HSE06 fit to orders predicts that diiron nickel tetraoxide (NiFe2O4) (Imma) (transition: Curie) has a HSE06 Weiss constant from a fit to ordered spin states of -947 K.
r2SCAN0 gives K3LuF6 (P21/c) a net magnetic moment μ of 0.00 μB per atom.
DFT (r2SCAN) gives Ru1 Sb1 Tc5 (P21/m) an E_f of 0.00 eV per atom.
r2SCAN+U predicts that divanadium trioxide (V2O3) (Ibca) has a ρ of 4.78 g/cc. In experiments on V2O3 (corundum, R-3c), the density is 4.87 g/cm³ (given as specific gravity).
r2SCAN+U predicts that Ba1 Cu2 O4 Sr1 (P42/nnm) has a net magnetic moment μ of 0.00 μB per atom.
DFT (r2SCAN) predicts that iron monoselenide (FeSe) (P42/mnm) has a bulk modulus of 53 GPa. In experiments on FeSe (P4/nmm), the bulk modulus is 31 GPa (high-resolution neutron powder diffraction).
r2SCAN+rVV10 predicts that Au1 Ge1 Se3 (P-1) has an E_f of -0.15 eV per atom.
DFT (r2SCAN) gives Cr1 Sn8 Ti3 (C2) a ρ of 7.21 g/cc, an E_hull (compound itself excluded from the hull) of 68 meV/atom, an E_coh of 3.76 eV per atom and a N(E_F) of 0.63 per eV per atom.